{"compound": "(103) Li1 Ni2 Si2 surface", "space_group": "No. 139", "system": "treated as non-magnetic", "method": "PBEsol", "work function [eV]": 4.49}
{"compound": "CaFe16Ge7O32", "space_group": "Cm", "method": "r²SCAN+U", "density [g/cm³]": 5.30, "energy above competing phases [meV/atom]": 30, "states at Fermi level [per eV per atom]": 0.19}
{"compound": "(110) Ba1 Cl1 F15 Pd7 surface", "space_group": "No. 6", "method": "r²SCAN", "remark": "may be polar", "surface energy [J/m²]": 0.47}
{"compound": "β-calcium tetraborate", "method": "HSE06", "magnetic moment [μB per atom]": 0.00}
{"compound": "CrSCl (chromium thiochloride)", "space_group": "No. 59", "method": "r²SCAN+rVV10", "exfoliation energy [meV/Å²]": 15.9}
{"compound": "(0001) B5 V2 surface", "space_group": "No. 191", "method": "r²SCAN", "surface energy [J/m²]": 1.44}
{"compound": "Ba3 Cu2 In1 O5 Sc1 Te2", "space_group": "No. 12", "method": "an optimally tuned hybrid (PBE-based, with a spin-orbit correction)", "computed excess of the least direct gap over the band gap, by the optimally tuned hybrid [eV]": 0.00}
{"compound": "(12-32) Al3 Fe1 Ti2 surface", "space_group": "No. 166", "method": "r²SCAN", "surface energy [J/m²]": 1.91}
{"compound": "O16 Sn3 V4", "space_group": "No. 2", "method": "r²SCAN", "magnetic moment [μB per atom]": 0.00}
{"compound": "C2 Se2 W1 Y2", "space_group": "No. 139", "method": "r²SCAN", "magnetic moment [μB per atom]": 0.00}
{"compound": "Cu1 Ga1 Se1 Te1", "space_group": "No. 24", "method": "r²SCAN+rVV10", "density [g/cm³]": 5.84, "energy above competing phases [meV/atom]": 24, "cohesive energy [eV/atom]": 3.51}
{"compound": "Ca3 O24 Rb2 Si4 Te4", "space_group": "No. 148", "method": "r²SCAN+rVV10", "formation energy [eV per atom]": -2.25}